{"formula": "orthorhombic Nb2PdSi2", "sg": "Immm", "xc": "HSE06 hybrid DFT", "remark": "without LO-TO splitting", "maximum zone-center phonon frequency (no LO-TO splitting) [1/cm]": 496}
{"formula": "Ga4AlP4As", "sg": "Imm2", "case": "-1.6% biaxial strain in the (010) plane", "xc": "DFT (PBEsol)", "remark": "without LO-TO splitting", "maximum zone-center phonon frequency (no LO-TO splitting) [1/cm]": 456}
{"formula": "cubic ordered In0.75Ga0.25", "sg": "Pm-3m", "xc": "DFT-LDA", "remark": "without LO-TO splitting", "maximum zone-center phonon frequency (no LO-TO splitting) [1/cm]": 126}
{"formula": "rhombohedral Hf2Mo3Pt", "sg": "R-3m", "case": "on the lattice of Hf2Ta3Pt", "xc": "HSE06 hybrid DFT", "remark": "without LO-TO splitting", "maximum zone-center phonon frequency (no LO-TO splitting) [1/cm]": 245}